Calculated properties

Al$_2$B$_6$N$_5$P$_3$ in P3m1, -1.5% biaxial strain in the (0001) plane by PBE0 → calculated lowest direct band-gap energy E$_{dir}$ 2.595 eV
Sn$_3$Ge$_3$Si$_2$ in P3m1 by r²SCAN → lowest q = 0 optical phonon frequency ν$_{opt}$ (minus sign if imaginary) 40.42 1/cm
tin cadmium selenide SnCd$_4$Se$_5$ in I-4, +2% biaxial strain in the (001) plane by GGA-PBEsol → strain-induced change in total energy 2.219 meV/atom, mean biaxial stress (tension positive) 0.587 GPa
iron ruthenium rhodium germanide FeRuRhGe in F-43m by GGA-PBEsol → single-crystal elastic constant C12 190.8 GPa, single-crystal elastic constant C44 107.8 GPa, highest spin moment of any atom 3.060 μ_B, Voigt-Reuss-Hill Poisson ratio ν$_{VRH}$ 0.330, polycrystalline longitudinal sound velocity 5.845 km/s, transverse sound velocity v$_t$ of the polycrystalline aggregate 2.943 km/s